Crystal & Space group & System & Functional & Remark & Result \\
\hline
trigonal YOF & - & substitutional N impurity at the F site ($\mathrm{N_{F}}$) & DD-RSH-CAM & - & distance from the N atom to its nearest neighbour, O (charge +4) 1.22 Å; displacement of the N atom from the lattice site (charge +4) 0.38 Å; distance from the N atom to its nearest neighbour, O (charge +3) 1.32 Å; displacement of the N atom from the lattice site (charge +3) 0.24 Å; distance from the N atom to its nearest neighbour, O (charge +2) 1.23 Å; displacement of the N atom from the lattice site (charge +2) 1.37 Å \\
rutile TiO$_2$ & - & substitutional N impurity at the O site ($\mathrm{N_{O}}$) & HSE06 & this charge state isn't settled & distance from the N atom to its nearest neighbour, O (charge +5) 1.38 Å; displacement of the N atom from the lattice site (charge +5) 1.75 Å; distance from the N atom to its nearest neighbour, O (charge +4) 1.33 Å; displacement of the N atom from the lattice site (charge +4) 1.35 Å; distance from the N atom to its nearest neighbour, Ti (charge -1) 1.87 Å; displacement of the N atom from the lattice site (charge -1) 0.01 Å \\
tausonite (SrTiO$_3$) & - & substitutional N impurity at the O site ($\mathrm{N_{O}}$) & DD-RSH-CAM & - & distance from the N atom to its nearest neighbour, O (charge +3) 1.24 Å; displacement of the N atom from the lattice site (charge +3) 0.29 Å; distance from the N atom to its nearest neighbour, O (charge +2) 1.34 Å; displacement of the N atom from the lattice site (charge +2) 0.10 Å; distance from the N atom to its nearest neighbour, Ti (charge -1) 1.86 Å; displacement of the N atom from the lattice site (charge -1) 0.01 Å \\
polar orthorhombic ZrO$_2$ & - & substitutional N impurity at the O site ($\mathrm{N_{O}}$), site 4a, local environment Zr: 3, O: 1, mean bond length at the site 2.23 Å & HSE06 & - & distance from the N atom to its nearest neighbour, O (charge +5) 1.25 Å; displacement of the N atom from the lattice site (charge +5) 1.88 Å; distance from the N atom to its nearest neighbour, O (charge +4) 1.32 Å; displacement of the N atom from the lattice site (charge +4) 1.59 Å; distance from the N atom to its nearest neighbour, O (charge +3) 1.42 Å; displacement of the N atom from the lattice site (charge +3) 1.46 Å \\
α-Al2O3 & R-3c & interstitial N & r2SCAN & - & distance from the N atom to its nearest neighbour, O (charge +3) 1.44 Å; distance from the N atom to its nearest neighbour, O (charge +1) 1.27 Å \\
hafnium oxide HfO$_2$ & P4$_2$/nmc, no. 137 & N interstitial ($\mathrm{N_{i}}$) & DD-RSH-CAM & this charge state isn't settled & distance from the N atom to its nearest neighbour, O (charge +5) 1.21 Å; distance from the N atom to its nearest neighbour, O (charge +3) 1.35 Å; distance from the N atom to its nearest neighbour, O (charge +1) 1.39 Å; distance from the N atom to its nearest neighbour, O (charge 0) 1.32 Å; distance from the N atom to its nearest neighbour, O (charge -1) 1.44 Å; distance from the N atom to its nearest neighbour, O (charge -2) 1.44 Å \\
wurtzite BeO & P63mc & N on O's site & r2SCAN & - & distance from the N atom to its nearest neighbour, O (charge +4) 1.32 Å; displacement of the N atom from the lattice site (charge +4) 1.60 Å; distance from the N atom to its nearest neighbour, O (charge +3) 1.30 Å; displacement of the N atom from the lattice site (charge +3) 1.21 Å; distance from the N atom to its nearest neighbour, O (charge +2) 1.48 Å; displacement of the N atom from the lattice site (charge +2) 0.66 Å \\